{"compound": "SnPb3Te4", "space_group": "R-3m", "system": "substitutional selenium impurity at the tellurium site (SeTe) (next to 3 Pb and 3 Sn), 1 in 16", "method": "GW (G0W0@r²SCAN)", "remark": "doubtful: the cells may differ in a second way, such as a distortion that only some of them made, so their differences needn't come from the stated change", "calculated widest band gap in the vicinity of the Fermi level [eV]": 0.703, "calculated highest occupied to lowest unoccupied eigenvalue gap [eV]": 0.703}
{"compound": "Sb2Te5", "space_group": "C2/m", "method": "rev-vdW-DF2", "remark": "doubtful", "atomic volume [Å3/atom]": 35}